* intermetallic PdBe2 (space group Fddd): DFT (r2SCAN) E_form -0.41 eV/atom
* ordered TeBr0.5Cl0.5 (space group C2/m): r2SCAN+rVV10 E_form -0.37 eV/atom
* intermetallic Ba2Hg3Tl3 (space group P-6m2): DFT (r2SCAN) E_form -0.42 eV/atom
* Mg2Pd2Ga (space group C2/c): DFT (r2SCAN) E_form -0.61 eV/atom
* ZrNiAl-type YPdAl: DFT (r2SCAN) E_form -0.90 eV/atom
* Sr2MgGe2O7 (space group P-42_1m): r2SCAN+rVV10 E_form -2.65 eV/atom
* zinc-blende AlP: vdW-DF3-opt2 E_form -0.66 eV/atom; vs lab value: formation enthalpy = -164.4 kJ/mol (zincblende, 298.15 K)
* BiGaS3 (space group P21/m): r2SCAN+rVV10 E_form -0.58 eV/atom
* indium aluminum nitride InAl2N3 (space group Cmc2_1): HSEsol E_form -1.07 eV/atom
* BaRhBi (space group C2/m): DFT-PBEsol E_form -0.59 eV/atom
* intermetallic Sr3AgZn (space group P2_1/m): DFT-PBEsol E_form -0.17 eV/atom
* SrGe(BO3)2 (space group R-3): DFT (r2SCAN) E_form -2.59 eV/atom